ωB97M-V/SMD//B3LYP-D4 run on the first transition state in the aqueous oxidation of the Si-B bond of SiH2(OH)-BH3⁻ (a cluster model of boron-doped silicon) by H2SO5, 3 further explicit waters, etchant at 1 mol/L, its parts already together, multistep oxidation; at this point: H transfer finished: WBI(Si–B_leaving) = 1, IAO charge on the central Si atom = 0.97 e, IAO atomic charge on the departing B atom = -0.58 e